Simulation summary

- monoclinic ordered Fe5Sn0.5Si0.5 (space group C2/m, monoclinic): DFT-r2SCAN (remark: doubtful: it includes the strain energy of another functional's geometry) E_form 0.05 eV atom⁻¹
- monoclinic Ga5N2PAs2 (space group Cm, monoclinic), neutral As vacancy defect (site 2 of 2), cell size N_atoms = 30: DFT-r2SCAN (remark: doubtful: the moment doesn't fit the electron count, so bands are partly filled on this k-mesh) total spin moment per cell 0.812 μB, maximum local spin moment 0.149 μB
- fcc rhodium metal: HSEsol mean density of states in a window of roughly ±0.4 eV centred on E_F 0.929 states/eV per atom
- orthorhombic ordered SnS0.5Se1.5 (space group Pmn21, orthorhombic), neutral Se antisite on the S site, pure-element reservoirs, 24-atom supercell: r²SCAN+D3(BJ) E_form 0.18 eV